Calculated properties

Formula	Symmetry	System	Method	Remark	Result
Ir(CH2CHCH2)3* → Ir(CH2CHCH2)2* + CH2CHCH2* on Ir(211) with 2.2 CH2CHCH2/nm² preadsorbed	-	1.82 nm² cell	harmonic transition-state theory on rev-vdW-DF2	this method missed its lab check on clean surfaces' barriers; may be too fast, as any rise to the separated fragments isn't counted	log10 of the forward rate constant in s⁻¹ at 200 °C 8.9; log10 of the forward rate constant in s⁻¹ at 300 °C 9.7; log10 of the forward rate constant in s⁻¹ at 400 °C 10.3; log10 of the reactive sticking coefficient at 300 °C, neglecting site blocking by the layer 0.0
gas-phase dissociative electron attachment e⁻ + SiEt(OMe)3 → Si(OMe)3 + C2H5⁻	-	-	CCSD(T)//ωB97X-D3(BJ)	not checked against measurements	thermodynamic threshold (T = 0 K) 4.22 eV
bilayer of α-In2Se3-type In2S3 (fourfold side down) on α-In2Se3-type In2S3 (fourfold side up) midway between AcBbA BcCaB and AcBbA CaAbC stacking	-	at +2% biaxial strain, sites lettered from the bottom, anions in capitals	HSE06-D3(BJ) on r²SCAN+rVV10 geometries	not checked against measurements; a layer's own planes slip at some shifts, so it may keep its form only by symmetry; sensitive to the layer spacing, which this method didn't relax	energy referenced to the AcBbA BcCaB stacking sequence 32.55 meV per unit cell
GaN(10-10) (clean surface)	-	C atom (bonded to O and 2 C, and to N of the surface) of intact adsorbed hexafluoroacetylacetone (enol), coverage 1.01 per nm²	r²SCAN ΔSCF on r²SCAN+rVV10 geometries	its lab check passed, but had no case like this; at best metastable, as a reacted form is lower	BE(C 1s) relative to E_vac of the surface prior to adsorption (single-line experimental calibration) 292.84 eV
RhSi	Pnma	Be migration by the interstitial mechanism, axes b < a < c	RPBE on r²SCAN geometries	not checked against measurements	migration barrier within the (100) plane 1.57 eV; barrier to long-range 3D migration 1.73 eV; dissolution energy of Be at the rate-limiting saddle point (reference: bulk beryllium) 1.82 eV
lone S adatom on an octahedrally coordinated (1T) PtS2 monolayer	-	-	r²SCAN+rVV10	this method missed its lab check on barriers; the program warned about an electronic state	E_d (hopping, easiest direction) 1.437 eV
interstitial O near the a-HfO2/a-In2O3 interface	-	6.8 Å into the amorphous In2O3 from interface 1, bonded to 1 In + 2 O at charge +2, bonded to 4 In at charge -2	HISS	one site in one model; the defect moves or rebonds away from this site; its depth differs with its charge; the same calculation in HSE06 missed its lab check	E(+2/0) − E_V, with E_V of amorphous In2O3 1.91 eV
planar-constrained hexagonal h-Zn0.67Mg0.33O doped with Ce on 2.08% of cation sites and charge-balanced by 2.08% cation vacancies	-	stress-free, one quasi-random Zn30Mg16CeO48 cell	r²SCAN	not checked against measurements	energy difference from the wurtzite phase, E − E_wurtzite 54.3 meV per formula unit